DFT results

Q: What does DFT-PBEsol give for HfVCo2Si2 (Pmn21)?
A: The formation energy is -0.77 eV per atom.

Q: What does SCAN+rVV10 give for CsKMgPb (P21/m) (remark: doubtful: it includes the strain energy of another functional's geometry)?
A: The formation energy is -0.26 eV per atom.

Q: What does PET-OMat-S (machine-learned potential) give for NiPd2Cd4 (I4/mmm)?
A: The formation energy is -0.21 eV per atom.

In experiments on ZrO2 (phase not stated), the formation enthalpy is -1101.3 kJ/mol, or -3.8047 eV/atom (298 K).
Q: What does DFT-r2SCAN give for ZrO2 (zirconium oxide) (P4/nbm)?
A: The formation energy is -3.71 eV per atom.

Q: What does DFT-HSE06 give for HfTaCN (P3m1) (remark: doubtful: it includes the strain energy of another functional's geometry)?
A: The formation energy is -1.15 eV per atom.

Task: estimate the DFT-HSE06 result for Mg2Ir3Sb (P-3m1) (remark: doubtful: it includes the strain energy of another functional's geometry).
Answer: formation energy -0.46 eV per atom

Q: What does DFT-r2SCAN give for W5Mo (P4/mmm)?
A: The formation energy is 0.00 eV per atom.

Q: What does optPBE-vdW give for Cs2ThH2S4 (P-1) (remark: doubtful: it includes the strain energy of another functional's geometry)?
A: The formation energy is -1.35 eV per atom.

Task: estimate the OFR2 result for MgB2S4 (I4/m) (remark: doubtful: it includes the strain energy of another functional's geometry).
Answer: formation energy -0.71 eV per atom

Q: What does PET-MAD-S 1.6 (machine-learned potential) give for Cd4Hg2Se5Te (Cm)?
A: The formation energy is -0.57 eV per atom.

Q: What does r2SCAN+rVV10 give for Ta3VSe10 (Pm) (remark: doubtful: it includes the strain energy of another functional's geometry)?
A: The formation energy is -0.50 eV per atom.

Q: What does DFT-r2SCAN give for In2SnTeO8 (Cmmm)?
A: The formation energy is -1.60 eV per atom.

Q: What does optPBE-vdW give for ordered WS0.75Te1.25 (Cm) (remark: doubtful: it includes the strain energy of another functional's geometry)?
A: The formation energy is -0.33 eV per atom.

Q: What does DFT-HSE06 give for Sn3PbSSe2Te (I4/mmm) (remark: doubtful: it includes the strain energy of another functional's geometry)?
A: The formation energy is -0.37 eV per atom.

As measured, In2Te3 (F-43m) has a formation enthalpy of -47 kcal/mol (298 K).
Task: estimate the PET-OMAD-S (machine-learned potential) result for In2Te3 (diindium tritelluride) (R-3c).
Answer: formation energy -0.19 eV per atom

Q: What does DFT-HSE06 give for Ti6Ni7Al16 (Fm-3m)?
A: The formation energy is -0.62 eV per atom.

Q: What does r2SCAN+rVV10+SOC give for ordered MoS0.5Te1.5 (Pmn21)?
A: The formation energy is -0.46 eV per atom.

Task: estimate the MACE-MPA-0 (machine-learned potential) result for Ir4SbAs3Te4 (P1).
Answer: formation energy -0.42 eV per atom

Task: estimate the r2SCAN-L result for Hf2Ni2Ga (P4/mbm) (remark: doubtful: it includes the strain energy of another functional's geometry).
Answer: formation energy -0.55 eV per atom

Task: estimate the PBEsol+D3(BJ) result for Cu2HgSnTe4 (I-42m) (remark: doubtful: it includes the strain energy of another functional's geometry).
Answer: formation energy -0.03 eV per atom

Q: What does WC give for A15 Ta3Sn?
A: The formation energy is -0.07 eV per atom.

Task: estimate the DFT-HSE06 result for CsRbCd2OSe2 (P-1).
Answer: formation energy -1.09 eV per atom

Q: What does PET-OMat-S (machine-learned potential) give for KTmS2 (R-3m)?
A: The formation energy is -1.89 eV per atom.

Q: What does optB86b-vdW give for ZnInAsTe (R3m) (remark: doubtful: it includes the strain energy of another functional's geometry)?
A: The formation energy is -0.29 eV per atom.